r²SCAN+rVV10 run on Br-covered Ag(111) at a coverage of 6.9 Br atoms/nm², starting from the clean surface, lateral cell area of 0.86 nm² (remark: a rebuilt layer, which a real surface needn't reach; from a provisional projection) finished: bond-averaged Br-Ag ICOHP for added Br atoms with Ag coordination number 3 = -0.91 eV, mean ICOBI per Br–Ag bond, added Br with 3 Ag neighbors = 0.16